DFT results

MACE-MPA-0 (machine-learned potential) run on AgAsSc2Se2 [I-4m2, No. 119], +2% axial strain in the [100] direction finished: volume = 28.8 Å³ per atom
BEEF-vdW run on Ag2Bi2O2SSe [P4mm] finished: mean electron mass = 0.21 electron masses
HSE06 run on HgMgTe2 [P-4m2, No. 115] finished: calculated smallest direct gap = 1.363 eV
optPBE-vdW run on As3GaIn3Sb [Amm2, No. 38] finished: volume = 30.1 Å³ per atom
WC run on Ag2Bi2K2NaRb [Pm, No. 6] (remark: doubtful: it includes the strain energy of another functional's geometry) finished: energy of mixing from K3RbAg2Bi2 and Na3RbAg2Bi2 in the Pm structure = 2.393 meV/atom
PBEsol run on CdPbS3Sn [Pmn2_1, No. 31] (remark: doubtful) finished: mean electron mass = 0.28 electron masses
r2SCAN run on In2NSb [R3m, No. 160] finished: Drude plasma energy (mean over directions) = 3.436 eV, Drude plasma energy (in the basal plane) = 3.875 eV, resistivity times mean free path, ρλ (mean over directions) = 27.36 10⁻¹⁶ Ω m², resistivity times mean free path, ρλ (in the basal plane) = 22.72 10⁻¹⁶ Ω m²
vdW-DF run on Mg2Pd3Sb [P-3m1], -1.2% biaxial strain in the (0001) plane finished: density of states within about 0.2 eV of the Fermi level = 0.346 states/eV per atom, energy relative to the unstrained cell = 2.853 meV/atom, mean in-plane stress, positive in tension = -1.960 GPa
PBEsol run on In3Sn [Pm-3m] finished: energy of formation = 0.00 eV per atom
vdW-DF2 run on GeMoSi [P4/mmm, No. 123] finished: lowest optical phonon at the zone centre (negative if imaginary) = 128.8 cm⁻¹
LAK run on LaPd2Ga3 [P6/mmm] finished: calculated band gap = 0.00 eV
PET-OMat-S+D3(BJ) (machine-learned potential) run on Ga2STe [P6_3mc, No. 186], external pressure of 3 GPa finished: lowest optical phonon at the zone centre (negative if imaginary) = 26.40 cm⁻¹
HSE06 run on Hf2Ti3VIn2C2 [Fmmm] finished: energy of formation = -0.53 eV per atom
r2SCAN run on Ag2IrLa4Ru [Pm, No. 6] finished: density = 8.263 g/cm³, mean distance to the nearest neighbour = 2.866 Å, lattice constant a = 6.246 Å, lattice constant b = 4.373 Å, lattice constant c = 8.411 Å, β of the conventional cell = 111.4 °
PBEsol run on InN8Sc7 [I4/mmm, No. 139] finished: lowest optical phonon at the zone centre (negative if imaginary) = 137.7 cm⁻¹, mean lattice thermal conductivity at 300 K = 17.28 W/(m K), lattice thermal conductivity across the c axis at 300 K = 18.80 W/(m K), lattice thermal conductivity along the c axis at 300 K = 14.25 W/(m K), mean lattice thermal conductivity at 300 K with a single isotope of each element = 17.29 W/(m K)
r2SCAN run on CdSeTeZn [I2_12_12_1, No. 24] (remark: doubtful) finished: static permittivity = 10.6
r2SCAN+D3(BJ) run on At2HLu [P6_3/mmc, No. 194] finished: volume = 27.3 Å³ per atom
PBE0 run on O4SiTi [Cmmm, No. 65], external pressure of 10 GPa finished: calculated band gap = 3.46 eV
AM05 run on Hf6N2O [P-31m, No. 162] finished: density of states within about 0.2 eV of the Fermi level = 0.667 states/eV per atom
r2SCAN run on Ba3Bi2Ca2O2 [P-4m2, No. 115] finished: volume = 30.6 Å³ per atom
PBEsol run on AlRu2Si2 [P-3m1, No. 164] finished: lowest optical phonon at the zone centre (negative if imaginary) = 136.5 cm⁻¹
EAM (force field) run on Cu2Au2Ag [C2/c], -0.75% biaxial strain in the (001) plane finished: volume = 15.0 Å³ per atom
r2SCAN run on Ga3InMg2O8 [R-3m, No. 166] finished: density = 5.416 g/cm³, mean distance to the nearest neighbour = 2.000 Å, lattice constant a = 5.958 Å, lattice constant c = 14.97 Å, mean distance from the Mg site to its 4 nearest neighbours = 1.993 Å
HSE06 run on AlGe2InLa [P3m1, No. 156] finished: energy of formation = -0.45 eV per atom